Simulation summary

DFT-r2SCAN predicts that antifluorite Na2O has a largest ω_LO among the polar modes of 449 cm-1.
r2SCAN and r2SCAN+rVV10 predicts that InSbS [C2/m] has a largest ω_LO among the polar modes of 287 cm-1.
DFT-r2SCAN predicts that K2Pd3S4 [Fddd] has a largest ω_LO among the polar modes of 315 cm-1.
DFT-r2SCAN gives LiBa4CuO4(CO3)2 [I-42m] a largest ω_LO among the polar modes of 1485 cm-1.
r2SCAN and r2SCAN+rVV10 predicts that Ba3Sr3As4P2 [P-62m] has a largest ω_LO among the polar modes of 224 cm-1.
DFT-r2SCAN gives Lu2MoO6 [I-42m] a largest ω_LO among the polar modes of 987 cm-1.
DFT-r2SCAN gives calciotantite (CaTa4O11) a largest ω_LO among the polar modes of 908 cm-1.
r2SCAN and r2SCAN+rVV10 predicts that K5CuSb2 [R-3m] has a largest ω_LO among the polar modes of 255 cm-1.
DFT-r2SCAN predicts that SrB4S7 [Pmn2_1] has a largest ω_LO among the polar modes of 783 cm-1.
r2SCAN and r2SCAN+rVV10 gives Sr5Bi2Te2S6 [P-3m1] a largest ω_LO among the polar modes of 290 cm-1.